Computed values

| Compound | Space group | Case | Theory | Result |
|---|---|---|---|---|
| wurtzite GaN | P63mc | Mn on Ga's site next to interstitial Be, charge +2, spin 2, about Cs symmetry | r2SCAN on HSE06 geometries | total spin-up minus spin-down population of the Be atoms 0.01 electrons; total spin-up minus spin-down population of the Ga atoms 0.11 electrons; total spin-up minus spin-down population of the Mn atoms 3.78 electrons; total spin-up minus spin-down population of the N atoms 0.10 electrons |
| cubic diamond (carbon) | - | defect pair of beryllium at a substitutional site and magnesium at a substitutional site, charge +1, spin 1/2, about Cs symmetry | hybrid DFT (HSE06) | total spin-up minus spin-down population of the Be atoms 0.00 electrons; total spin-up minus spin-down population of the C atoms 0.94 electrons; total spin-up minus spin-down population of the Mg atoms 0.05 electrons |